Computed values

crystal & space group & functional & result & experimental value \\
\hline
wurtzite beryllium oxide & P6$_{3}$mc, no. 186 & r2SCAN meta-GGA & calculated density 3.03 g/cm³; decomposition energy (negative if stable) -2964 meV per atom; cohesive energy of the solid 6.30 eV/atom & density = 3.025 g/cm³ (wurtzite, single crystal), cohesive energy = 1183.1 kJ/mol (298.15 K, enthalpy of atomisation at 298 K) \\
Nb$_{4}$CoNi & P4/mcc, no. 124 & r2SCAN meta-GGA & calculated density 8.73 g/cm³; decomposition energy (negative if stable) -1 meV per atom; cohesive energy of the solid 5.98 eV/atom; density of states at the Fermi energy 1.03 per eV per atom & - \\